Simulation summary

| Formula | Symmetry | Case | Theory | Remark | Result |
|---|---|---|---|---|---|
| Σ11 (7 7 10)/(1 1 14)[1-10] asymmetric tilt grain boundary in bcc Ta | - | - | DFT (r2SCAN) | a lower structure may exist; may depend on the cell's size | site-to-nucleus distance of the largest interstitial site 2.32 Å |
| the gas-phase dissociation GeCl3(O2CH) → GeCl2(O2CH) + Cl | - | - | B2GP-PLYP-D3(BJ)//ωB97X-D3(BJ) | not checked against measurements | BDE(0 K) 3.77 eV |
| electron-induced dipolar dissociation of gaseous HfF2(NH2) into HfF2⁺ and NH2⁻ | - | - | B2GP-PLYP-D3(BJ)//ωB97X-D3(BJ) | not checked against measurements | thermochemical onset at 0 K 11.45 eV |
| amorphous WO3 with an OH density of 4.1 nm⁻², as a model of native W oxide | - | MoCl5 adsorbed on a full inhibitor layer of butanethiol (bound by BuSH + OH* → C4H9S* + H2O; 4.1 per nm²), slab cell with a surface area of 1.46 nm² | HSE06-D3(BJ)//r2SCAN+rVV10 | not checked against measurements; one patch of a glass that a learned potential made | energy of molecular adsorption, with negative values meaning bound -0.80 eV |
| gaseous InCl2(dmp)⁺ | - | doublet, cation of: dichloro(3-dimethylaminopropyl)indium | ωB97X-D3(BJ) | - | ∠Cl–In–Cl 136 degrees; smallest Cl–In–N bond angle 108 degrees; widest Cl–In–N angle 110 degrees |
| (114) symmetric tilt boundary about the [1-10] axis in β-phase Sn | - | - | DFT-PBEsol | the same calculation in r2SCAN missed its lab check; a lower structure may exist; may depend on the cell's size; sensitive to the k-points | EGB 0.256 J/m^2 |
| oxidative addition PtCl2(CO)2(g) + CH3CH2I(g) → Pt(C2H5)Cl2I(CO)2(g) | - | - | PW6B95-D3(BJ)//ωB97X-D3(BJ) | the same calculation in ωB97M-V missed its lab check on transition metals' reaction enthalpies | enthalpy of reaction at 298 K 56.3 kJ mol⁻¹ |
| clean (0001) facet of Ru | - | reaction C5HF6O2* + H2O → Hhfac + OH* at a full inhibitor layer of hexafluoroacetylacetone (enol) (bound by Hhfac → C5HO2F6* + ½ H2; 2.5 per nm²), slab cell with a surface area of 1.57 nm² | r2SCAN+rVV10 | - | F–Ru separation at the saddle point for the bond that breaks 2.50 Å; lower limit on the imaginary-mode wavenumber at the TS 77 cm-1; ΔE_ZPE of the transition state with respect to the isolated reactants 0.13 eV |
| gas-phase reaction Ga(hfac)3 + H2O → Ga(OH)(hfac)2 + Hhfac | - | hfac: hexafluoroacetylacetonato | transition-state theory on r2SCAN-D4//PBE0-D3(BJ) | not checked against measurements; the saddle lies below the separated products; the barrier from the reactants' complex may be much higher | log10 of the pseudo-first-order rate coefficient (s⁻¹) at 200 °C under 100 Pa of the co-reactant -5.4; log10 of the pseudo-first-order rate coefficient (s⁻¹) at 300 °C under 100 Pa of the co-reactant -4.1; log10 of the pseudo-first-order rate coefficient (s⁻¹) at 400 °C under 100 Pa of the co-reactant -3.2 |
| Al-terminated RuAl(100) with an adlayer of N atoms | - | lateral cell area: 1.07 nm² | optB88-vdW//rev-vdW-DF2 | not checked against measurements | E_f per adsorbate at 0.9 nm⁻² (average, referenced to N2(g)) -0.66 eV; E_f per adsorbate at 11.2 nm⁻² (average, referenced to N2(g)) -0.83 eV |
| acetic acid adsorbed on hydroxylated wurtzite ZnO(0001), with 5.6 bridging OH per nm² | - | molecular adsorption, coverage 0.92 nm⁻² | r2SCAN+rVV10 | the slab has an unscreened polarization field; at best metastable, as a reacted form is lower in r2SCAN+rVV10; a bond of the surface opens | adsorbate charge state from Bader charge analysis (net charge, electron gain negative) -0.18 e; E_vac(after adsorption) − E_vac(before adsorption) 0.99 eV |
| uncovered (111) face of iridium | - | Cl atom (in Cl5W; bonded to W) of reacted WCl6 (split into Cl5W (on Ir) and Cl (on Ir)), areal coverage of 0.98 per square nanometer | r2SCAN ΔSCF on r2SCAN+rVV10 geometries | not checked against measurements; other products may be lower | initial-state contribution to the Cl 2p3/2 core-level shift relative to Cl bonded to W in gas-phase WCl6, with the work function of the adsorbate-free surface added -0.64 eV |
| sixfold-coordinated site on GaF3(01-12) | - | top Ga atom (originally bonded to 6 F) carrying 3 Cl (the surface has 3 F fewer), A = 2.01 nm² per surface cell | r2SCAN+rVV10 | a state may be metastable | Bader charge q of the gallium atom 1.94 e; total net charge on the ligands (Bader) -1.58 e; outward atomic displacement of Ga 0.19 Å; minimum bond length of the Ga atom to the surface 1.93 Å; remaining surface coordination of the Ga atom, ligands excluded 3 |
| gas-phase dissociative ionization e⁻ + MoCp2(OMe)2 → MoCp(OMe)2 + Cp⁺ + 2 e⁻ | - | - | B2GP-PLYP-D3(BJ)//ωB97X-D3(BJ) | not checked against measurements | thermochemical onset at 0 K 10.89 eV |
| the reaction Mo((CH3)3CN)2(N(CH3)2)2(g) + NH3(g) → Mo(s) + 5 CH3NCH2(g) + 2 CH4(g) | - | - | RPBE//rev-vdW-DF2 | this method missed its lab check, putting depositions too far uphill | electronic contribution to the reaction energy 3.61 eV; ΔG_rxn (200 °C, each gas at 1 bar) -0.66 eV; ΔG_rxn (300 °C, each gas at 1 bar) -1.45 eV; ΔG_rxn (400 °C, each gas at 1 bar) -2.22 eV |
| tetragonal TiBaO3 | - | C at an interstitial site | DD-RSH-CAM | the perfect host is probably unstable at 0 K; a lower state may be missing; this method missed its lab check | highest stable charge state 4 e |
| methylated a-SiO2 representing SiOCH, with surface densities of 2.8 nm⁻² for Si-CH3 and 1.4 nm⁻² for OH | - | reaction O-H* + Ru(EtCp)(NC4H4) → O-Ru(EtCp)* + pyrrole (Ru(EtCp)(NC4H4) = (ethylcyclopentadienyl)(pyrrolyl)ruthenium), slab cell with a surface area of 1.45 nm² | rev-vdW-DF2//r2SCAN+rVV10 | r2SCAN+rVV10 missed its lab check on barriers; one patch of a glass that a learned potential made; the slab may have a lower form | surface reaction barrier starting from the adsorbed state 1.17 eV; ETS − E(separated reactants) 0.16 eV |
| Zr(NMe2)4 adsorbed on Si(111), with one H on each top Si atom | - | coverage 0.87 per nm², intact | ωB97M-V//r2SCAN+rVV10 | not checked against measurements | adsorption energy E_ads (negative = exothermic) -0.73 eV |
| ferroelectric Pca2_1 Hf0.5Zr0.5O2(001) film sandwiched between Ta(110) electrodes under short-circuit conditions | - | 8 cation planes thick, ordered alloy, bcc Ta strained to fit the film, abrupt single-domain model, polarization counted from cubic fluorite, planes counted from the interface that the polarization points away from | r2SCAN+rVV10 | not checked against measurements | out-of-plane polar displacement of cations relative to anions in cation layer 2 0.30 Å; out-of-plane polar displacement of cations relative to anions in cation layer 3 0.31 Å; out-of-plane polar displacement of cations relative to anions in cation layer 4 0.31 Å; out-of-plane polar displacement of cations relative to anions in cation layer 5 0.31 Å; out-of-plane polar displacement of cations relative to anions in cation layer 6 0.32 Å; out-of-plane polar displacement of cations relative to anions in cation layer 7 0.32 Å |
| silylation channel of the gas-phase AlF3 + Si2H6 reaction leading to Al(SiH3)F2 + SiH3F | - | - | ωB97X-D3(BJ) | - | entropy of the singlet transition state relative to the separated reactants at 298 K and 1 bar -153.4 J/(mol K); ZPVE term in the enthalpy barrier for the singlet channel with respect to infinitely separated reactants 7.4 kJ mol⁻¹ |
| β-Si3N4(0001) with 6.0 NH2/nm² and 6.0 NH/nm² | - | band of the antisymmetric N-C stretch of CH3 bonded to N (mixed with the rock of CH3 bonded to N; one mode per cell) at the reacting site after the step N-H* + HfCp(NMe2)3 → N-Hf(C5H5)(NMe2)2* + HNMe2, A_cell = 1.5 nm² | r2SCAN+rVV10 | such values missed their lab check in r2SCAN+rVV10; the product may have lower forms | harmonic frequency 1163 cm-1 |
| rocksalt MgO | - | substitutional Ge on the Mg site, neutral defects at 1e20 cm⁻³ | PBEsol (partly with r2SCAN force constants) + T-matrix and Boltzmann transport | the same calculation in r2SCAN missed its lab check | κL (300 K, boundary MFP 20 nm) 16.8 W/(m·K); κL (300 K, boundary MFP 100 nm) 25.6 W/(m·K); κL (300 K, boundary MFP 1000 nm) 33.5 W/(m·K) |
| isolated C⁰–Se⁰ atom pair | - | classical trajectories on the repulsive branch of the lowest potential curve found, Se impinging on stationary C, laboratory impact energy | scalar-relativistic r2SCAN | not checked against measurements | elastic stopping cross section at 757 eV 410 eV Å²; elastic stopping cross section at 2272 eV 681 eV Å²; elastic stopping cross section at 7575 eV 1030 eV Å²; elastic stopping cross section at 22725 eV 1300 eV Å² |
| reaction Co(iPr-amd)* + H* → Co* + HiPr-amd* on Si-terminated CoSi2(111) | - | HiPr-amd: N,N'-diisopropylacetamidine, iPr-amd: N,N'-diisopropylacetamidinate | harmonic transition-state theory on RPBE//rev-vdW-DF2 | the saddle is only one stage's, and another may be higher; DFT didn't follow the whole path | log10 of the forward rate constant in site⁻¹ s⁻¹ at 200 °C and unit coverages 2.0; log10 of the forward rate constant in site⁻¹ s⁻¹ at 300 °C and unit coverages 4.0; log10 of the forward rate constant in site⁻¹ s⁻¹ at 400 °C and unit coverages 5.3; lg(k_rev/s⁻¹) at 300 °C, site-normalised, unit coverages 8.9 |
| aqueous Ge(OH)3-OSi(OH)3 + H3PO4 reaction (Ge–O cleavage, SiGe oxide cluster model) | - | 3 added explicit waters, c(etchant) = 1 mol/L, associative path instead of the lowest path located | ωB97M-V/C-PCM//B3LYP-D4 | this method missed its lab check | activation free energy at 25 °C (largest rise from the reactants or any earlier minimum) 40.4 kJ mol⁻¹ |
| dehydrogenation of Hacac* to acac* and H* over Rh(211) | - | Hacac: acetylacetone (enol), acac: acetylacetonate | optB88-vdW//rev-vdW-DF2 | the same calculation in rev-vdW-DF2 missed its lab check | forward activation barrier from the adsorbed reactant 0.75 eV; ETS − E(gas-phase reactant) -1.28 eV |
| chlorine substituting for oxygen in amorphous indium zinc oxide with In:Zn = 5:1 | - | O site, d(In–O) = 2.04, 2.11, 2.15 Å in the defect-free cell | DD-PBE0 | a learned potential made the glass; not checked against measurements; one site in one model; includes a lasting rearrangement of the glass | (1+/1-) defect level below the bottom of the conduction band -1.27 eV |
| wurtzite AlN | No. 186 | substitutional C on the N site next to substitutional Si on the Al site, charge 0, atom: Al with 3 N at 1.90 to 1.91 Å and 1 C at 1.93 Å, 1.9 Å from the defect | r2SCAN ΔSCF | such values missed their lab check, which had only other elements | binding-energy shift of the Al 2p photoemission peak from its position in the defect-free material -0.61 eV; initial-state Al 2p binding-energy shift with respect to the pristine crystal -0.49 eV; final-state contribution to the Al 2p core-level shift relative to the perfect crystal -0.12 eV |
| a shorted capacitor of tetragonal (P4mm) BaTiO3 (001) between Cr(001) electrodes | - | 17 cation planes thick, ending in BaO, bcc Cr strained to fit the film, abrupt single-domain model, polarity named as it started | r2SCAN+rVV10 | not checked against measurements; the film lost most of its polarization as it relaxed; carriers spilled into the film in r2SCAN+rVV10, so barriers and fields reflect a pinned band edge, not the interface | zero-field polarization along the film normal for the mid-film geometry 5.7 μC/cm2 |
| InGaZnO4 | P2/m | Hf on In's site next to interstitial O, Ga and Zn ordered in rows, charge +2, spin 1/2, on the In site with 6 O at a mean 2.19 Å, about Cs symmetry, nucleus: In with 6 O at 2.09 to 2.27 Å, 2.98 Å from the atom with the most spin, mean of 2 alike | hybrid DFT (HSE06) | the isotropic part lacks core polarization | ¹¹⁵In isotropic hyperfine constant -42.5 MHz; ¹¹⁵In anisotropic HF coupling A_aniso (A∥ = A_iso + 2A_aniso) 6.87 MHz |
| amorphous HfO2 with 6.7 OH per nm² | - | reaction O-H* + HfCp(NMe2)3 → O-Hf(C5H5)(NMe2)2* + HNMe2 (HfCp(NMe2)3 = (cyclopentadienyl)tris(dimethylamido)hafnium) at a full inhibitor layer of benzenethiol (bound by PhSH + OH* → C6H5S* + H2O; 4.2 per nm²), 1.19 nm² cell, gas at 10 Pa | transition-state theory on r2SCAN+rVV10 | not checked against measurements; a higher saddle may lie on the way; a surface atom is drawn up, over an unknown barrier; an unconfirmed saddle; one patch of a glass that a learned potential made; the separated products may be too high; with estimated vibrations | log10 of the net rate per site in s⁻¹ at 150 °C, ignoring competing reactions -36.5; log10 of the net rate per site in s⁻¹ at 250 °C, ignoring competing reactions -30.9; log10 of the net rate per site in s⁻¹ at 350 °C, ignoring competing reactions -27.1 |
| coherent epitaxial Pd film on Cu(110) | - | 1 monolayer | r2SCAN+rVV10 | - | work function 4.78 eV; minimum first-layer–substrate Cu distance 2.57 Å; mean Bader charge per first-layer atom -0.21 e; abs(μ_spin) per atom (Hirshfeld, top layer) 0.00 Bohr magnetons; top-layer d-band center, εd − EF -2.00 eV |